{"compound": "Y₂FeZnC", "space_group": "No. 123", "system": "Ni-for-Fe substitution (Ni_Fe), 1 in every 6 substituted", "method": "GAM", "remark": "doubtful: it includes the strain energy of another functional's geometry", "substitutional energy [eV]": -0.66}
{"compound": "Ti2NbSn", "space_group": "P42/mmc", "system": "Hf substituting for Nb, 1 in 8", "method": "r²SCAN", "substitutional energy [eV]": -0.01}
{"compound": "MnFe2Pd2Ni7", "space_group": "P-4m2", "system": "Pt substituting for Pd, 1 in 8", "method": "PET-OMat-S (machine-learned potential)", "substitutional energy [eV]": -0.46}
{"compound": "NbAs2", "space_group": "C2/m", "system": "Zr substituting for Nb, 1 in 16", "method": "MS1", "remark": "doubtful: it includes the strain energy of another functional's geometry", "substitutional energy [eV]": -0.50}